[DFT-r2SCAN] CsCl-type TiRu: L* (CIELAB colour) = 82, a* (CIELAB colour) = 0.00, b* = -3, C* value in CIELAB color space = 3